At the the study of adsorption in HSE06 (starting from r²SCAN's structures) level, the (001) surface of Ge₈Hf₇ in P2₁, monoclinic (slab: large) shows an adsorption energy of H by HSE06 of -0.57 eV.